Calculated properties

Q: What does HSE06 hybrid DFT give for N occupying the oxygen site in a-In2O3 (at an O site originally bonded to In at 2.07 Å, In at 2.08 Å, In at 2.14 Å, Fermi level at the conduction band minimum, against ½N2 and ½O2) (remark: a learned potential made the glass; not checked against measurements, and a related check on crystals missed; a single hole may be bound too weakly; one site in one model)?
A: The energy of formation for charge state 0 is 4.58 eV.

Q: What does r2SCAN+rVV10 give for a slab model of the tetragonal HfO2 (100) surface (P42/nmc, free-standing, 8 cation layers) (indexed on a 3.6 × 3.6 × 5.2 Å cell, 1×2 cell, bare) (remark: not checked against measurements; it may have no barrier to the lower form; only metastable; the k-mesh can miss a band edge)?
A: The electron affinity Eea of the termination with the higher vacuum energy, using the bulk conduction band edge is 2.09 eV and the Eea relative to the bulk conduction-band edge (face with the lower vacuum energy) is 1.62 eV.

Task: estimate the r2SCAN meta-GGA result for a Ge-for-Zr substitution in monoclinic zirconium dioxide (in its lowest form at each charge) (remark: not checked against measurements).
Answer: relaxation volume of the defect with charge +1, electron chemical potential at the VBM -4.9 Å³ and charge-state +1 relaxation volume, Fermi level pinned to the conduction band edge -4.8 Å³

Task: estimate the RPBE//r2SCAN+rVV10 result for the reaction Y(hfac)* + Hhfac(g) → Y(hfac)2* + H* (on O) at a top Y atom (originally bonded to 5 O) on bare (111) facet of bixbyite-structured Y2O3 (1.94 nm² cell) (remark: not checked against measurements; a state may be metastable).
Answer: ΔE_rxn for the ligand-uptake step -0.96 eV

Q: What does DFT (PBEsol) give for monoclinic (P21/c) Hf0.5Zr0.5O2 with Sc on 6.25% of the cation sites and W on 3.12% of the cation sites (stress-free, one quasi-random Zr15Hf14Sc2WO64 cell) (remark: not checked against measurements)?
A: The direction-averaged optical permittivity is 5.21.

Task: estimate the ωB97X-D3(BJ) result for gaseous MnBr(CO)3⁻ (doublet, anion of: bromotricarbonylmanganese).
Answer: zero-point energy EZP 0.685 eV, lowest harmonic wavenumber ν̃_min 39 cm-1 and highest harmonic frequency 2056 cm-1

Q: What does r2SCAN-D4/SMD//B3LYP-D4 give for the Ta-O hydrolysis step in acidic wet etching of Ta2O5 (modeled by the TaO(OH)2-OTaO(OH)2 cluster) with aqueous H3O⁺ (2 further explicit waters, etchant at 1 mol/L, hydrolysis) (remark: this method missed its lab check; the change with temperature is unreliable; the metal has fewer neighbors than in many solids, so may react far more easily than its film; the metal may hold too few waters; ωB97M-V's barriers on metals are below measured ones; forms with a further bridge, which can be much lower, were left out)?
A: The log10(k_Eyring/s⁻¹) per bond at 80 °C with 1 mol/L etchant is 3.0 and the log10(k_Eyring/s⁻¹) per bond at 160 °C with 1 mol/L etchant is 4.7.

Q: What does transition-state theory on rev-vdW-DF2//r2SCAN+rVV10 give for the reaction Hf(NMe2)4 → C8H23HfN4* + H* (by C-H scission; Hf(NMe2)4 = tetrakis(dimethylamido)hafnium) at a full inhibitor layer of thiophene (bound by thiophene → C4H3S* + ½ H2; 4.7 per nm²) on bare Cu(111) (1.48 nm² cell, gas at 10 Pa) (remark: not checked against measurements; a product has no bond to the surface, and might desorb; an unconfirmed saddle; assumes that the H is carried off; the inhibitors move aside, over an unknown barrier; with estimated vibrations)?
A: The log10(r_net / s⁻¹) per site at 150 °C, competing reactions neglected is -24.1, the log10(r_net / s⁻¹) per site at 250 °C, competing reactions neglected is -20.5 and the log10(r_net / s⁻¹) per site at 350 °C, competing reactions neglected is -18.0.

Task: estimate the DFT (PBEsol) result for the (100) 180° domain wall in orthorhombic Pca21 Hf0.75Zr0.25O2 (with the tetragonal pattern reversed and the polar layers in register, cations ordered with one Zr in each 12-atom cell) (remark: not checked against measurements).
Answer: wall energy 248.5 mJ/m², wall-migration energy barrier for a single step of the entire wall, with O moving across the cation plane 46.8 mJ/m² and ΔP across the wall, with O crossing the cation plane 134.7 μC/cm2

Task: estimate the PBEsol + Boltzmann transport with a constant relaxation time result for Y2CuGe6 (Amm2, orthorhombic) (r2SCAN structure, axes b < a < c) (remark: the same calculation in r2SCAN missed its lab check on Hall coefficients for a constant mean free path).
Answer: ordinary Hall effect (OHE) coefficient in a weak a-axis magnetic field at 295 K (negative for electrons) 3.17 ×10⁻¹⁰ m³/C, ordinary low-field Hall coefficient RH for B ∥ b at 295 K (negative for electrons) 9.29 ×10⁻¹⁰ m³/C, low-field ordinary Hall coefficient RH at 295 K for B ∥ c 1.18 ×10⁻¹⁰ m³/C and ordinary ⟨RH⟩ (295 K, B → 0, orientation average) 4.55 ×10⁻¹⁰ m³/C

Q: What does ωB97M-V//r2SCAN+rVV10 give for InCl3 adsorbed on bare α-Al2O3(0001) (coverage 0.73 per nm², intact) (remark: not checked against measurements; counts from the monomer, though the vapour can be largely dimers)?
A: The adsorption energy (negative if bound) is -4.90 eV.

Q: What does r2SCAN+rVV10//rev-vdW-DF2 give for AlH2(N(CH3)2) on the Al/Co termination of CoAl(110) (remark: the same calculation in rev-vdW-DF2 missed its lab check; the slab's lower magnetic state isn't used)?
A: The adsorption energy E_ads (negative = bound) is -4.09 eV and the formation energy referenced to solid Al and gas-phase CH4, NH3 and H2 is -1.35 eV.

Task: estimate the HSE06 ΔSCF on r2SCAN+rVV10 geometries result for an N atom (bonded to O and N, and to Si of the surface) of intact adsorbed N2O on bare Si(100), with buckled dimers (p(2×2)) (coverage 0.85 per nm²) (remark: not checked against measurements; at best metastable, as a reacted form is lower; less sure, as electrons probably drifted into a level that the hole pulls down).
Answer: core-level N 1s binding-energy shift (relative to N bonded to N and O in gaseous N2O) -5.84 eV

Task: estimate the rev-vdW-DF2 result for Mo-site Mg in free-standing 2H-MoS2 single layer (remark: such values missed their lab check).
Answer: double acceptor level (−/2−) above Ev 1.86 eV, double acceptor level (−/2−) below Ec -0.13 eV and vacuum-aligned ε(-1/-2) -4.30 eV

Q: What does r2SCAN+rVV10 give for the reaction Si2H6(g) → Si2H5* + H* (dissociative adsorption) at the two atoms of one dimer (bare Si and bare Si) on clean Si0.75Ge0.25(001)-(2×1) surface (2.41 nm² cell) (remark: one random arrangement of the alloy)?
A: The length of the newly formed Si-Si bond in the product is 2.34 Å and the H-Si bond length of the newly formed bond in the product is 1.49 Å.

Q: What does ωB97M-V//ωB97X-D3(BJ) give for the gas-phase dissociation SiF2⁺ → SiF + F⁺ (remark: not checked against measurements)?
A: The reaction energy for dissociation at 0 K is 13.31 eV.

Task: estimate the DD-PBE0 result for interstitial O in amorphous InGaZnO4 (at a site where it rests at charge 0 as a peroxide ion, with O bonded to Ga at 1.91 Å, In at 2.13 Å, and O bonded to In at 2.19 Å, In at 2.33 Å, Fermi level at the conduction band minimum, against ½O2) (remark: a learned potential made the glass; not checked against measurements, and a related check on crystals missed; a single hole may be bound too weakly; one site in one model).
Answer: energy of formation for charge state -1 -0.16 eV

Q: What does dielectric-dependent r2SCAN hybrid on r2SCAN geometries give for the Frank partial bounding an intrinsic stacking fault in gallium arsenide (F-43m, cubic) (Burgers vector 1/3⟨111⟩, line along ⟨110⟩, fault plane (111), lowest core structure found, dipole array with cores 18 Å apart) (remark: the same calculation in HSE06 missed its lab check)?
A: The highest occupied level relative to the bulk VBM, over both cores (bulk band gap 1.37 eV) is 0.09 eV and the lowest unoccupied state above the bulk valence band maximum, over both dislocation cores, for a bulk band gap of 1.37 eV is 1.23 eV.

Q: What does HSE06 ΔSCF give for an O atom (bonded to 2 Ga at 1.88 to 1.98 Å and 1 Zn at 1.97 Å; 2.9 Å from the defect's centre; 2.6 Å into the amorphous InGaZnO4 from the interface) at a Ga vacancy with added 2 H (charge -1; 2.0 Å into the amorphous InGaZnO4 from the interface) in a stack of all-amorphous Al2O3-on-InGaZnO4 stack (remark: atoms' shifts narrowly missed their lab check; one small model of the interface; includes a wider rearrangement of the stack; a lower structure may be missing)?
A: The O 1s core-level shift (CLS) referenced to the same atom in the defect-free cell is -0.43 eV.

Q: What does PBEsol with a finer k-mesh on r2SCAN+rVV10 geometries give for a shorted capacitor of polar (Pca21) Hf0.5Zr0.5O2 (001) between W(110) electrodes (8 cation planes thick, ordered alloy, bcc W strained to fit the film, single domain, polarization counted from cubic fluorite, with Si in place of all the outermost cations at its top interface, at the bottom electrode) (remark: the same calculation in r2SCAN+rVV10 missed its lab check; an interface reacted; includes any change in the interface's bonding)?
A: The n-type Schottky barrier for P away from the electrode relative to P toward it is -0.44 eV.

Q: What does r2SCAN with HSE06 band edges give for a Ni-for-Al substitution in YAl3N4 (Cm, monoclinic) (an ordered alloy, on the 2a site with 4 N neighbours at a mean 1.96 Å) (remark: a further charge may be stable; this method missed its lab check)?
A: The maximum stable charge state is 3 e and the minimum stable charge state is -2 e.

Q: What does rev-vdW-DF2 give for a single Pt adatom on bare TiN(100) (remark: the same calculation in r2SCAN+rVV10 missed its lab check on barriers)?
A: The Ed (hopping, easiest direction) is 0.058 eV.

Q: What does r2SCAN-D4//ωB97X-D3(BJ) give for Cl⁺ fragment ion production via e⁻ + TaCl4(OCH2CF3) → TaCl3(OCH2CF3) + Cl⁺ + 2e⁻ in the gas phase (remark: not checked against measurements)?
A: The thermochemical threshold at 0 K is 17.03 eV.

Task: estimate the transition-state theory with Eckart tunneling on r2SCAN-D4//ωB97X-D3(BJ) result for the gas-phase abstraction B(CH3)3 + H → B(CH2)(CH3)2 + H2.
Answer: common logarithm of the high-pressure limiting rate coefficient in cm³ molecule⁻¹ s⁻¹ at 100 °C -10.3, common logarithm of the high-pressure limiting rate coefficient in cm³ molecule⁻¹ s⁻¹ at 200 °C -10.2, common logarithm of the high-pressure limiting rate coefficient in cm³ molecule⁻¹ s⁻¹ at 300 °C -10.1 and common logarithm of the high-pressure limiting rate coefficient in cm³ molecule⁻¹ s⁻¹ at 400 °C -10.0

Task: estimate the ωB97M-V//PBE0-D3(BJ) result for gaseous CrI2.
Answer: ground-state 2S+1 5

Q: What does PBE0-D3(BJ)//ωB97X-D3(BJ) give for the precursor complex in the gas-phase ligand metathesis of RhF6 with AlH3 giving RhHF5 and AlH2F (quartet) (remark: not checked against measurements)?
A: The relative enthalpy at 298 K (vs. separated reactants) is -424.9 kJ/mol.

Task: estimate the HISS result for a single N-for-O substitution in an amorphous oxide with cation composition In:Ga:Zn = 3:2:1 (at an O site originally bonded to Ga at 1.89 Å, Zn at 1.94 Å, In at 2.18 Å, In at 2.49 Å) (remark: a learned potential made the glass; not checked against measurements, and a related check on crystals missed; a single hole may be bound too weakly; one site in one model).
Answer: correlation energy U including structural relaxation 0.44 eV

Task: estimate the r2SCAN-D4//ωB97X-D3(BJ) result for the gas-phase ion-pair formation e⁻ + TaF5(OMe2) → TaF5⁻ + Me2O⁺ + e⁻ (remark: not checked against measurements).
Answer: thermochemical threshold at 0 K 9.50 eV

Q: What does LAK on r2SCAN geometries give for an O atom (bonded to 3 In; 3.00 Å from the defect) at an O vacancy (charge +2; the missing O was bonded to 2 In, 1 Ga and 1 Zn; nearest metals In at 2.1 Å, Zn at 2.4 Å, Ga at 2.4 Å, In at 2.7 Å and In at 3.5 Å) in amorphous In-Ga-Zn oxide (In:Ga:Zn = 2:1:1) (remark: such values missed their lab check; a learned potential made the glass; the structure isn't a minimum in HSE06)?
A: The ¹⁷O NMR quadrupolar coupling parameter C_Q is 4.21 MHz.

Task: estimate the r2SCAN-D4/SMD//B3LYP-D4 result for the reaction in which HO2⁻ in water oxidizes the silicon–silicon bond of the Si model cluster Si(SiH3)2(OH)-SiH3 (no further explicit waters, etchant at 1 mol/L, multistep oxidation) (remark: this method missed its lab check; with so few waters the separated reactants lie too high, so the etchant seems too reactive).
Answer: ΔG‡(25 °C, largest rise from reactants or any earlier minimum) 46.4 kJ/mol and log10(k_Eyring/s⁻¹) per bond at 25 °C with 1 mol/L etchant 4.7

Q: What does HSE06-D3(BJ)//r2SCAN+rVV10 give for the etch step (*O)3Si(OCH3) + H2O(g) → (*O)3Si(OH) + CH3OH(g) (H2O replacing OCH3) on α-cristobalite SiO2(101) with 4.9 single silanols per nm² (1.63 nm² cell) (remark: r2SCAN+rVV10 missed its lab check on barriers)?
A: The energy barrier from the adsorbed reactants to the transition state is 1.64 eV, the ΔE‡ measured from the separated reactants is 0.95 eV and the backward barrier from the surface-bound products is 1.49 eV.

Q: What does CCSD(T)//ωB97X-D3(BJ) give for the gas-phase ion-pair formation e⁻ + CF3C≡CH → CF3CC⁺ (rearranged) + H⁻ + e⁻ (parent molecule: 3,3,3-trifluoropropyne) (remark: not checked against measurements)?
A: The thermochemical threshold at 0 K is 15.17 eV.